Simulation summary

| Crystal | Symmetry | Method | Density of states within about 0.4 eV of the Fermi level [states/eV per atom] | Spin polarisation near the Fermi level [%] | Largest spin moment on one atom [μB] |
|---|---|---|---|---|---|
| VOF | P41212 | WC | 0.684 | 100 | 1.867 |